Computed values

## magnesium at the Σ27 (115)[1-10] symmetric tilt boundary in face-centered cubic copper, solute swapped for a Cu atom 2.0 Å from the plane of the boundary, one per 1.00 nm² of boundary area
r²SCAN results
remark: this method missed its lab check
segregation energy relative to a substitutional site in bulk Cu (negative = favorable segregation): -0.13 eV